Calculated properties

[rev-vdW-DF2] interfacial Nb in the Mo(110)/two-layer graphene coincidence supercell, one solute atom in 1.12 nm², cells matched 16:22 at the surfaces, in-plane twist 6.2°, graphene strains -0.1% and -2.6% (remark: the same calculation in r2SCAN missed its lab check; an idealized interface, with no sites tried inside the graphene): Rice-Wang change in the work of separation per solute atom (negative if embrittling) (solute on the graphene fracture surface) = 6.70 eV
[ωB97M-V//r²SCAN+rVV10] hydroxylated α-Al2O3(0001), with 15.3 bridging OH per nm², reaction O-H* + Cu(hfac)2 → O-Cu(hfac)* + Hhfac (first ligand exchange), 1.37 nm² cell (remark: not checked against measurements): adsorption energy before reaction (negative if bound) = -2.13 eV, reaction energy (from the separated reactants to the separated products) = 0.26 eV, reaction energy (from the separated reactants to the separated products, at the best site found) = -0.27 eV, reaction energy (from the separated reactants to the adsorbed products, before desorption) = -0.95 eV, desorption energy of the gaseous product = 1.21 eV
[r²SCAN on r²SCAN+rVV10 geometries] InGaZnO4 with an amorphous structure, reaction Zn-O + H2 → Zn-H + H-O of one molecule with one Zn-O bond, single site picked for low TS energy, d(Zn–O) = 1.97 Å, attacked Zn coordination 4 O, leaving O coordination 2 Zn + 2 In, angles to the bond at that O = 84°, 113°, 166° (remark: not checked against measurements; a learned potential made the glass; the search is unsure in glasses with a metal): energy of the molecule beside the bond before it reacts (relative to the free gas and the empty glass) = 0.28 eV
[DFT-r2SCAN] amorphous In-Ga-Zn oxide (In:Ga:Zn = 3:2:1), O atom (bonded to 2 In and 1 Ga; 2.77 Å from the defect) at an O vacancy (charge +2; the missing O was bonded to 1 In and 2 Ga; nearest metals Ga at 1.7 Å, In at 2.3 Å, Ga at 2.9 Å, Ga at 3.0 Å and In at 3.5 Å) (remark: such values missed their lab check; a learned potential made the glass; the sign means little, as η is near 1): quadrupole coupling C_Q of ¹⁷O = -3.05 MHz, field-gradient asymmetry η = 0.94
[r²SCAN molecular dynamics] fluorinated monoclinic HfO2(-111), with 18.3 F per nm², one impact of a neutral 25 eV He atom, incident along the normal, on a line that passes 1.14 Å from F 1.0 Å above the top and 1.30 Å from Hf 0.5 Å below the top, slab at 0 K, at the moment of the greatest force on the projectile (remark: the total energy wasn't well conserved; one trajectory, not a mean): kinetic energy of the projectile = 4.48 eV
[RPBE at r²SCAN's lattice] 4H-SiC (P63mc), B on Si's site next to Ga on Si's site, 4H polytype, charge 0, C1 symmetry: bond length B-C (the shortest at the defect, 96-site cell, one k-point) = 1.658 Å
[LAK on r²SCAN geometries] non-crystalline Ga-Zn oxide of metal composition Ga:Zn = 5:1, Ga atom (bonded to 4 O; 3.83 Å from the defect) at an O vacancy with one H 2.4 Å away (charge -1; as H on metal; the missing O was bonded to 3 Ga; the metals nearest to the vacant site are Ga at 1.5 Å, Ga at 1.7 Å, Ga at 2.1 Å, Ga at 3.1 Å and Zn at 3.4 Å) (remark: such values missed their lab check; a learned potential made the glass; metals trap two of the electrons): quadrupole coupling C_Q of ⁷¹Ga = -16.7 MHz
[harmonic transition-state theory on RPBE//rev-vdW-DF2] reaction [CH3][N]1[SiH]2[N]([CH3])[C]12[CH3]* → [CH3][N]1[Si]2[N]([CH3])[C]12[CH3]* + H* on Ni/Si-terminated NiSi(010) (axes b < a < c) (remark: it probably has a faster way to split): log10 of the backward rate constant in s⁻¹ (300 °C, per site at unit coverages) = 3.5, log10 of the reaction probability per collision from the gas (300 °C) = 0.0
[PBE0-D3(BJ)/SMD//B3LYP-D4] Al–Sb bond oxidation in AlCl2(H2O)-SbH2 (AlSb cluster model) by aqueous Br2, concerted oxidation with 3 additional explicit waters, etchant concentration 1 mol L⁻¹ (remark: this method missed its lab check; rough, as its top isn't a saddle; the metal has fewer neighbors than in many solids, so may react far more easily than its film; the metal may hold too few waters; ωB97M-V's barriers on metals are below measured ones): Gibbs energy barrier at 25 °C (largest rise from the reactants or any minimum reached first) = 21.8 kJ/mol, log10 of the Eyring rate per bond in s⁻¹ (25 °C, 1 mol/L of etchant) = 9.0
[HSE06 on r²SCAN geometries] non-crystalline Ga-Zn oxide of metal composition Ga:Zn = 1:2, H atom (neighbours Zn at 1.67 Å (which has 3 O), Zn at 1.76 Å (3 O), Zn at 1.92 Å (3 O); nearest O at 2.46 and 2.78 Å; H at 2.07 Å) at an O vacancy holding two H (charge 0; as two H on metals; the missing O was bonded to 1 Ga and 3 Zn; nearest metals Zn at 2.0 Å, Ga at 2.2 Å, Zn at 2.3 Å, Zn at 2.3 Å and Ga at 3.3 Å) (remark: such values missed their lab check, which had only other elements; a learned potential made the glass): quadrupole coupling C_Q of ²H = -0.049 MHz, field-gradient asymmetry η = 0.14
[transition-state theory on RPBE//r²SCAN+rVV10] Si0.5Ge0.5(100)-(2×1), with one H on each dimer atom, etch step (*Ge)2(*SiH)Ge• + CH3Cl(g) → (*Ge)2(*SiH)GeCl + CH3(g) (the dangling bond taking Cl from CH3Cl), 1.22 nm² cell (remark: r2SCAN+rVV10 missed its lab check on barriers; one random arrangement of the alloy; semilocal DFT tends to lower or remove radicals' barriers): log10 of the rate of crossing the barrier in s⁻¹ (from the gas at 1 Torr, per free site, 25 °C) = -4.9, log10 of the rate of crossing the barrier in s⁻¹ (from the gas at 1 Torr, per free site, 250 °C) = -1.2, log10 of the rate of crossing the barrier in s⁻¹ (from the gas at 1 Torr, per free site, 600 °C) = 1.1
[DFT-HSE06] α-quartz silicon dioxide, boron on the silicon site neighboring copper at an interstitial site (B_Si–Cu_i), total magnetic moment 1 μB for q = -1 and 0 μB for q = -2, metastable configuration at q = -1 (remark: it has rearranged away from the named sites; one charge is never the lowest (negative U)): mass-weighted displacement ΔQ between the charge states (-1/-2) = 4.71 amu^½ Å, largest displacement of an atom between the charge states (-1/-2) = 0.38 Å
[r²SCAN+rVV10//rev-vdW-DF2] breakup of surface-bound Ir(CH2CHCH2)3 into adsorbed Ir(CH2CHCH2)2 and CH2CHCH2 fragments on the (111) face of iridium already carrying 3.7 NH per square nanometer, cell cross-section 1.61 nm^2 (remark: the same calculation in rev-vdW-DF2 missed its lab check on clean surfaces' barriers; counts from the reactant's rearranged layer; the top may be too high, as its layer is in a higher form than the reactant's; the search may have missed a lower arrangement of the layer; any barrier to entering the layer is left out; DFT didn't follow the whole path; the saddle is mainly another motion than the bond's breaking): energy of the transition state relative to the gas-phase reactant = -0.19 eV
[DD-RSH-CAM] orthorhombic Sb2Se3 (Pnma), interstitial Li (remark: this charge state isn't settled): distance from the Li atom to its nearest neighbour, Se (charge -1) = 2.43 Å
[r²SCAN+rVV10] antipolar orthorhombic (Pbca) HfO2 doped with 6.25 cat.% Ti, Hf30Ti2O64 SQS supercell, one configuration, matched to the polar phase's (111) plane at -2% biaxial strain, own lowest-energy orientation: effective coordination number of Ti = 6.4, mean bond length of Ti = 2.029 Å, effective coordination number of Hf = 6.8, mean bond length of Hf = 2.118 Å, effective coordination number of O = 3.4, mean bond length of O = 2.109 Å
[DFT-r2SCAN] non-crystalline In-Zn oxide of metal composition In:Zn = 5:1, O atom (bonded to 3 In; 2.92 Å from the defect) at an O vacancy holding one H (charge +1; as H on metal; the missing O was bonded to 2 In and 2 Zn; nearest metals Zn at 1.9 Å, In at 2.2 Å, In at 2.3 Å, Zn at 2.7 Å and In at 3.8 Å) (remark: not checked against measurements; a learned potential made the glass; without the cell's charged background, about 0.2 eV higher per unit of positive charge; with the core hole its sign may differ): initial-state O 1s binding-energy shift (relative to its element's mean in the defect-free film) = -0.32 eV, initial-state O 1s binding-energy shift (relative to the same atom without the defect) = 0.17 eV
[rev-vdW-DF2] F(ads) on the Cu (110) facet, lowest-energy site at a coverage of 1.8 F/nm² (remark: has an imaginary mode, so a lower structure may lie near): height of F above the clean surface's top atoms = 1.58 Å, distance from F to the nearest Cu = 1.96 Å, Bader charge of F = -0.69 e
[LAK on r²SCAN geometries] InGaZnO4 (R3m) with Mn on 11.1% of the Zn sites (1.4×10²¹ cm⁻³), crystal with Ga and Zn in separate layers, periodic array of neutral dopants, at the undoped r2SCAN lattice, no spin-orbit coupling (remark: not checked against measurements; the valence band edge is ill-defined): computed mean energy of the second-lowest majority-spin impurity band in the gap (above the valence band edge) = 1.25 eV, computed bottom of the second-lowest majority-spin impurity band in the gap (above the valence band edge) = 1.19 eV, computed top of the second-lowest majority-spin impurity band in the gap (above the valence band edge) = 1.31 eV, filling of the second-lowest majority-spin impurity band in the gap = 100 %, share on Mn of the second-lowest majority-spin impurity band in the gap = 70 %, share on Mn's neighbors of the second-lowest majority-spin impurity band in the gap = 21 %
[harmonic transition-state theory on rev-vdW-DF2] loss of one F atom from adsorbed RhF6 to the Rh(111) surface, leaving RhF5* and F*, at a silicon precoverage of 9.9 atoms per nm², cell cross-section 1.01 nm^2 (remark: this method missed its lab check on clean surfaces' barriers; an adsorbed state may be short-lived; it may split as it lands; may be too fast, as any rise to the separated fragments isn't counted; further bonds break past the saddle): log10 of the forward rate constant in s⁻¹ (200 °C) = 12.7, log10 of the forward rate constant in s⁻¹ (300 °C) = 12.7, log10 of the forward rate constant in s⁻¹ (400 °C) = 12.8
[DFT-r2SCAN] diffusion of the W self-interstitial along the (103)[010] symmetric tilt grain boundary in C11b WSi2 (remark: not checked against measurements): segregation energy from the same defect in bulk WSi2 (negative if bound) = -3.30 eV
[r²SCAN+rVV10 with HSE06 band edges] GaAlSb2 (P-4m2, no. 115), fluorine on the antimony site (F_Sb), chemically ordered alloy (remark: spin-orbit coupling matters here, and is left out; a charge may not be stable): transition level above valence band (+2/0) = 0.26 eV, transition level below conduction band (+2/0) = 0.83 eV
[DFT-r2SCAN] non-crystalline In-Zn oxide of metal composition In:Zn = 1:2, Zn atom (bonded to 4 O; 2.32 Å from the defect) at interstitial H (charge +1; as a hydroxyl; nearest metals Zn at 2.3 Å, Zn at 2.5 Å, Zn at 2.5 Å, In at 2.6 Å and Zn at 2.7 Å) (remark: not checked against measurements; a learned potential made the glass; without the cell's charged background, about 0.2 eV higher per unit of positive charge; with the core hole its sign may differ): initial-state Zn 1s binding-energy shift (relative to its element's mean in the defect-free film) = -0.25 eV, initial-state Zn 1s binding-energy shift (relative to the same atom without the defect) = 0.00 eV
[ωB97M-V/SMD//B3LYP-D4] the aqueous cleavage of the Si-H bond of Si(OH)3-H by NH2O⁻, 3 further explicit waters, etchant at 1 mol/L, associative path (remark: this method missed its lab check): Gibbs energy barrier at 25 °C (largest rise from the reactants or any minimum reached first) = 65.0 kJ/mol, log10 of the Eyring rate per bond in s⁻¹ (25 °C, 1 mol/L of etchant) = 1.4, log10 of the second-order Eyring rate constant per bond in L mol⁻¹ s⁻¹ (25 °C, dilute limit) = 6.4
[DFT-HSE06] amorphous Al2O3 on amorphous InGaZnO4, added N atom (bonded to 1 Ga at 1.78 Å, 2 Al at 1.83 to 1.95 Å and 1 In at 2.34 Å; 0.2 Å into the amorphous Al2O3 from the interface) at an O vacancy with 2 N in place of 2 O beside it (charge 0; 0.6 Å into the amorphous InGaZnO4 from the interface) in a stack (remark: one small model of the interface; includes a wider rearrangement of the stack): intrinsic-atomic-orbital (IAO) charge of N (ground state) = -1.00 e
[HISS] Ga_As defect near the HfO2-on-GaAs(110) interface, distance into GaAs from interface 1 of 1.1 Å, interface 1 being the upper (110) face of GaAs against HfO2, neighbours 3 Ga + 1 Hf (remark: one site in one model; one charge is only metastable; the same calculation in HSE06 missed its lab check): transition level above valence band of GaAs (+2/+1) = -0.16 eV, transition level above valence band of GaAs (+1/0) = -0.12 eV
[rev-vdW-DF2//r²SCAN+rVV10] germanium (100)-(2×1) surface whose dimers each carry one OH and one H, with OH always on the same side of the row, etch step (*Ge)2(*GeH)Ge(OH) + HCl(g) → (*Ge)2(*GeH)GeCl + H2O(g) (HCl replacing OH), at the Ge whose 1.80 Å bond ruptures, initially bound to O at 1.80 Å and to Ge at 2.44, 2.45 and 2.52 Å, lateral cell area 1.28 nm² (remark: r2SCAN+rVV10 missed its lab check on barriers; a higher saddle may lie on the way; a proton is already shared or passed in the adsorbed state; the saddle covers only a later part of the step): activation barrier (from the adsorbed state) = 0.13 eV
[HSE06-D3(BJ)//r²SCAN+rVV10] hydroxylated wurtzite ZnO(0001), with 5.6 bridging OH per nm², reaction O-H* + In(NMe2)3 → O-In(NMe2)2* + HNMe2 (first ligand exchange), 1.08 nm² cell (remark: not checked against measurements; a more strongly bound state lies off this path; the polar slab has an unscreened field): adsorption energy before reaction (negative if bound) = -3.15 eV
[DD-r²SCAN] HfZrO4 (HZO) (Pc, no. 7), nitrogen at an interstitial site (N_i), total spin moment of 1 μB in the -2 charge state and 0 μB in the -3 charge state (remark: one charge is never the lowest (negative U); the same atoms are lower as another defect): mass-weighted displacement ΔQ between the charge states (-2/-3) = 3.61 amu^½ Å, largest displacement of an atom between the charge states (-2/-3) = 0.18 Å
[DFT-r2SCAN] MoN (Pnma), In migration by the vacancy mechanism, on Mo's site, paired with a vacancy of Mo, axes b < c < a (remark: not checked against measurements; the perfect host can distort, which makes this less sure; a structure wasn't relaxed in its final electronic state; activation energies built on it missed their lab check): migration barrier (along [010]) = 3.25 eV, upper bound on the migration barrier (within the (100) plane) = 3.59 eV, upper bound on the migration barrier (in all three dimensions) = 3.73 eV, top of the highest hop in which the guest moves (above the lowest guest-vacancy pair) = 0.56 eV
[ωB97X-D3(BJ)] gas-phase formation of WH4F2 and AlH2F from WH3F3 and AlH3 via ligand exchange: W-F distance (reacting bond in the first reactant) = 1.82 Å, W-F Mayer bond order (reacting bond in the first reactant) = 1.13, Hirshfeld charge on the W in the first reactant = 0.69 e, Al-H distance (reacting bond in the second reactant) = 1.59 Å, Al-H Mayer bond order (reacting bond in the second reactant) = 0.95, Hirshfeld charge on the Al in the second reactant = 0.49 e
[B2GP-PLYP-D3(BJ)//ωB97X-D3(BJ)] gas-phase dissociative electron attachment e⁻ + YCp2Br → YCp2⁻ + Br (remark: not checked against measurements): thermochemical threshold energy at 0 K = 4.68 eV
[DFT-r2SCAN] non-crystalline Ga-Zn oxide of metal composition Ga:Zn = 1:1, H atom (neighbours Zn at 1.65 Å (which has 4 O), Zn at 1.82 Å (4 O); nearest O at 2.68 and 2.72 Å) at interstitial H (charge -1; as H on metal; nearest metals Zn at 1.7 Å, Zn at 1.8 Å, Ga at 3.0 Å, Ga at 3.1 Å and Ga at 3.1 Å) (remark: such values missed their lab check, which had only other elements; a learned potential made the glass; usually not the lowest form at this charge): quadrupole coupling C_Q of ²H = 0.066 MHz, field-gradient asymmetry η = 0.10